{"compound": "BaAuF6", "space_group": "#12", "method": "r2SCAN meta-GGA", "Au quadrupolar coupling magnitude [MHz]": 144, "max. NQR freq. (Au) [MHz]": 71.8}
{"compound": "CsV(SO4)2", "space_group": "#147", "system": "at a temperature of 600 K", "method": "r2SCAN+U", "four-phonon scattering as a percentage of all scattering of heat-carrying phonons": 21, "100 × κC/(κP + κC)": 27}